DFT results

HISS gives the neutral Se vacancy (V_{Se}) (6-fold site) in a sheet of Bi2SSe2 (periodic cell with 35 atoms) (remark: doubtful) an ionization energy of 6.2 eV.
mBEEF predicts that a (010)-oriented Sr2GeNAs surface [P2_1/m, #11] (thickness t = 3.9 Å) has an ionization energy of 3.8 eV.
DFT-r2SCAN gives a (11-20)-oriented GaAl2BP4 surface [P3m1, #156] (thickness t = 5.5 Å) an ionization energy of 5.3 eV.
DFT-PBEsol gives the (100) surface of stannite CuZn2InS4 [I-42m] (10.8 Å film) an ionization energy of 5.1 eV.
DFT-PBEsol gives a (010)-oriented In2AlAs2Sb surface [Cm, #8] (thickness t = 4.3 Å) an ionization energy of 5.1 eV.
rev-vdW-DF2 gives the (100) surface of InGaPSb [Pmm2] (10.5 Å film) an ionization energy of 4.5 eV.
DFT-r2SCAN gives a (100)-oriented uranium(V,VI) oxide surface [Cmmm, #65] (thickness t = 3.5 Å) (remark: doubtful: the cell isn't fully relaxed) an ionization energy of 5.1 eV.
rVV10 gives a sheet of ZrSn2S5Se [Cm] (1 layer) an ionization energy of 6.3 eV.